Within r2SCAN-D4//PBE0-D3(BJ), the gas-phase reaction NbH3Cp2 → NbH2Cp2 + H (remark: not checked against measurements) is found to have a reaction enthalpy at 298 K of 251.2 kJ/mol.

Within ωB97M(2)//PBE0-D3(BJ), the gas-phase reaction [Cd(NEtMe)2]2 → 2 Cd(NEtMe)2 (remark: not checked against measurements) is found to have a dissociation enthalpy at 298 K of 152.1 kJ/mol.

Imidazole adsorbed on methylated a-SiO2 representing SiOCH, with surface densities of 2.8 nm⁻² for Si-CH3 and 1.4 nm⁻² for OH (supercell area of 1.45 nm²) was studied in transition-state theory on optB88-vdW//r2SCAN+rVV10 (remark: not checked against measurements; one patch of a glass that a learned potential made; the slab may have a lower form), where its Arrhenius activation energy of molecular desorption (250 °C) equals 1.11 eV, its log10 of the rate constant of molecular desorption in s⁻¹ (150 °C) equals 4.3, its log10 of the rate constant of molecular desorption in s⁻¹ (250 °C) equals 6.8, its log10 of the rate constant of molecular desorption in s⁻¹ (350 °C) equals 8.5 and its log10 of the rate constant of molecular desorption in s⁻¹ (450 °C) equals 9.8.

The band of the Si-H stretch of SiH bonded to three Si (2 modes per cell) at the reacting site after the step SiH2Cl2(g) → SiH2Cl* + Cl* (at two bonded surface atoms (bare Si and bare Si)) on otherwise H-covered Si(110) (1.3 nm² cell) was studied in rev-vdW-DF2 (remark: the product may have lower forms), where its mean length of the stretching bonds equals 1.502 Å.

Within rev-vdW-DF2 with HSE06 band edges, a Ti interstitial defect in t-HfO2 (using elemental reference phases for the atomic chemical potentials) (remark: a lower state may be missing; not checked against measurements) is found to have a formation energy with Fermi level in mid gap of 0.20 eV and a most stable charge with Fermi level in mid gap of 4 e.

the gas-phase dissociation Hf(OMe)4(OH2)⁻ → Hf(OMe)3(OH2) + OCH3⁻ was studied in ωB97M-V//ωB97X-D3(BJ) (remark: not checked against measurements; more diffuse functions might bind the anion more; the ion is at best metastable), where its dissociation energy at 0 K equals 3.50 eV.

a bilayer of WSSe (S-W-Se from the bottom) on MoSSe (Se-Mo-S from the bottom) in AbA AcA stacking (stacking sequence read from the bottom up, capital letters denote anions, lattice-matched by strain) was studied in rev-vdW-DF2 (remark: not checked against measurements), where its electrostatic potential step (vacuum above minus below) equals -3.1 mV.

Within B2GP-PLYP-D3(BJ)//ωB97X-D3(BJ), the gas-phase dissociation BH3(NHMe2) → BH2(NHMe2) + H (remark: not checked against measurements) is found to have a bond dissociation energy at 0 K of 4.25 eV.

Within optB86b-vdW on r2SCAN geometries, a substitutional W impurity at the Ta site in tantalum nitride (Ta4N3) (I4/mmm) (ordered alloy, lowest of the nonequivalent lattice sites) (remark: not checked against measurements) is found to have a solution energy (against bulk W and bulk Ta) of 1.36 eV.

Within PBEsol, wurtzite AlN doped with 33.3% Gd on the cation sites ((0001) film, -3% biaxial strain, one Al32Gd16N48 SQS) (remark: not checked against measurements) is found to have a static permittivity perpendicular to c (at fixed strain) of 11.67 and a static permittivity along c (at fixed strain) of 13.14.

A surface Ni atom (bonded to 4 Si, and to Si of the adsorbate; level with the adsorbate-free surface's top heavy atom) beside reacted SiF2 (split into FSi (on Ni and Si) and F (on Si)) on bare NiSi (010) substrate (Pnma axes, b < a, c) (surface coverage 0.89 nm⁻²) was studied in RPBE ΔSCF on r2SCAN+rVV10 geometries (remark: its lab check passed, but had no case like this; the thin slab distorts; the surface is metastable, as it has a lower form; other products may be lower), where its core-level Ni 2p3/2 binding-energy shift (relative to the substrate's own line) equals -0.37 eV.

the reaction RuO(tmm)* → Ru(tmm)* + O* on Ru(10-11) (tmm: trimethylenemethane) was studied in harmonic transition-state theory on r2SCAN+rVV10//rev-vdW-DF2 (remark: the same calculation in rev-vdW-DF2 missed its lab check on barriers), where its log10 of the forward rate constant in s⁻¹ (200 °C) equals 6.9, its log10 of the forward rate constant in s⁻¹ (300 °C) equals 7.9, its log10 of the forward rate constant in s⁻¹ (400 °C) equals 8.6 and its log10 of the backward rate constant in s⁻¹ (300 °C, per site at unit coverages) equals 6.7.

The recoil ejection of F from the surface of initially bare TiN(100), then modified (N replaced by 3 F: 1.4 per nm²) (primary knock-on atom F in the topmost position, 1 F–Ti bond to the slab, directed along the normal toward vacuum, 0.71 nm² cell, 0 K) was studied in r2SCAN molecular dynamics (remark: not checked against measurements), where its outward kinetic energy left to the F once it has escaped (estimated after a recoil of 8.847 eV) equals 2.62 eV.

Within HSE06 on r2SCAN geometries, an O atom (bonded to 1 In and 2 Ga; 3.97 Å from the defect) at interstitial H (charge -1; as a hydroxyl; nearest metals Zn at 2.4 Å, Ga at 2.5 Å, In at 2.5 Å, In at 3.0 Å and Ga at 3.2 Å) in amorphous In-Ga-Zn-O (In:Ga:Zn = 2:2:1) (remark: such values missed their lab check; a learned potential made the glass; it may ionize in a larger cell; metals trap two of the electrons, and in HSE06 such forms are almost never as stable as charge +1) is found to have a quadrupole coupling C_Q of ¹⁷O of 6.01 MHz.

A Cl atom (no bond to the surface; accepting an H bond from N, accepting 2 H bonds from O) of reacted SiCl4 (split into Cl3Si (on O) and Cl (with no bond to the surface)) on (10-10) surface of AlN with one OH group bound to each outermost aluminum atom and one hydrogen atom to each outermost nitrogen atom (surface coverage 1.08 nm⁻²) was studied in r2SCAN ΔSCF on r2SCAN+rVV10 geometries (remark: not checked against measurements; the surface is metastable, as it has a lower form; other products may be lower), where its core-level Cl 2p3/2 binding-energy shift (relative to Cl bonded to Si in gaseous SiCl4) equals -4.45 eV, its initial-state part of the Cl 2p3/2 shift (relative to Cl bonded to Si in gaseous SiCl4) equals -3.04 eV and its final-state (screening) part of the Cl 2p3/2 shift (relative to Cl bonded to Si in gaseous SiCl4) equals -1.41 eV.

Within B2GP-PLYP-D3(BJ)//ωB97X-D3(BJ), gaseous GeCl2(NHMe2) (name: dichloro(dimethylamine)germanium) (remark: not checked against measurements) is found to have a vertical ionization energy of 8.94 eV, an adiabatic ionization energy of 8.28 eV, an adiabatic electron affinity (the anion is in loosely held pieces) of 0.66 eV and an anion vertical detachment energy (the anion is in loosely held pieces) of 2.75 eV.

Within scalar-relativistic MP2, the carbon–gold neutral-atom pair in isolation (lowest electronic state obtained, classical binary collision, repulsive part of the potential only, energy in the centre-of-mass frame) (remark: not checked against measurements) is found to have a momentum-transfer cross section (at 100 eV) of 2.69 Å², a momentum-transfer cross section (at 300 eV) of 1.65 Å², a momentum-transfer cross section (at 1000 eV) of 0.842 Å² and a momentum-transfer cross section (at 3000 eV) of 0.392 Å².

Within r2SCAN-D4/SMD//B3LYP-D4, Si-Si oxidation in the SiH2(OH)-SiH(SiH3)2 silicon cluster model by H2O2(aq) (3 extra explicit H2O, [etchant] = 1 M, multistep oxidation pathway) (remark: this method missed its lab check) is found to have a Gibbs energy of the reactant complex relative to the separated reactants (25 °C) of 20.0 kJ/mol, a Gibbs energy of the first intermediate relative to the separated reactants (adduct, 25 °C) of 54.2 kJ/mol, a Gibbs energy of the second transition state relative to the separated reactants (2 H transfers, 25 °C) of 56.7 kJ/mol, a Gibbs energy of the second intermediate relative to the separated reactants (adduct, 25 °C) of 38.3 kJ/mol, a Gibbs energy of the third transition state relative to the separated reactants (Si-O forms, Si-Si breaks, O-O breaks and H transfer, 25 °C) of 41.7 kJ/mol and a Gibbs energy of the product complex relative to the separated reactants (25 °C) of -486.4 kJ/mol.

Within r2SCAN + harmonic transition-state theory, a Ge dangling bond (backed by two Si and one Ge) near the interface of SiO2 on relaxed Si0.5Ge0.5(001) (0.5 Å into the Si0.5Ge0.5 from interface 2, total charge 0, reaction: Ge• + H2 → Ge-H + H) (remark: one path at one site in one model; the released atom ends up bonded, not free; only H's modes are counted, with one too many at the saddle; no tunnelling; the same calculation in HSE06 missed its lab check) is found to have a kinetic isotope effect on the reverse rate, hydrogen over deuterium (at 125 °C) of 2.1 and a kinetic isotope effect on the reverse rate, hydrogen over deuterium (at 400 °C) of 1.4.

The reaction O-H* + Ru(EtCp)(NC4H4) → O-Ru(EtCp)* + pyrrole (Ru(EtCp)(NC4H4) = (ethylcyclopentadienyl)(pyrrolyl)ruthenium) on amorphous Ta2O5 with 4.7 OH/nm² (supercell area of 1.27 nm²) was studied in ωB97M-V//r2SCAN+rVV10 (remark: r2SCAN+rVV10 missed its lab check on barriers; a lower path may exist; one patch of a glass that a learned potential made; the slab has a lower form), where its activation barrier (from the adsorbed state) equals 1.46 eV and its transition-state energy (relative to the separated reactants) equals -0.63 eV.

A C atom (in C3H7Cl2Si; bonded to 3 H and C) of the adsorbed product of the step N-H* + Si(nPr)Cl3 → N-Si(nPr)Cl2* + HCl on β-Si3N4 (0001) facet functionalized with NH2 at 6.0/nm² and NH at 6.0/nm² (surface coverage 0.67 nm⁻²) was studied in r2SCAN on r2SCAN+rVV10 geometries (remark: the product may have lower forms), where its Bader charge of C (ground state) equals 0.03 e, its Bader charge of C (with the core hole, counting its charge) equals -1.11 e and its adsorbate's gain of Bader electrons with the core hole (which overstates the charge transfer) equals 0.07.

Within HISS, an unsaturated Si bond (backing atoms Ge, Ge, O) in the vicinity of the boundary between HfO2/SiO2 and Si0.75Ge0.25(001) constrained to the Si in-plane lattice parameter (0.4 Å into the Si0.75Ge0.25 from interface 4, the lower (001) face of Si0.75Ge0.25 against SiO2, total charge 0, reaction: among the atoms of Si-Cl + H2O, a step that breaks Si-Cl and forms Si-O, Hf-Cl and Cl-H) (remark: one path at one site in one model; not checked against measurements) is found to have an energy of the final state relative to the neutral passivated site alone and H2O in the gas of -0.72 eV.

Within optB88-vdW on rev-vdW-DF2 geometries, an ordered monolayer of the thiol C11H25NS (R-SH → RS* + ½ H2, R = 11-aminoundecyl) on clean Cu(111) (3.64 molecules per square nanometre, with 1 in the computational cell) (remark: this kind of calculation missed its lab check; without the metal adatoms that real thiolates bind; such changes were mostly too negative; noisy by about 0.05 eV) is found to have a change in work function on coating of -0.36 eV.

Within rev-vdW-DF2, the Mo(CH2CHCH2)(CO)* fragmentation step giving Mo(CH2CHCH2)* + CO* on an Mo(321) slab (remark: the saddle has no imaginary mode on a rigid slab) is found to have a Mo-C distance in the transition state (breaking bond) of 2.91 Å, a net Bader charge on the adsorbate in the transition state of -1.83 e and a zero-point correction to the forward barrier of -0.02 eV.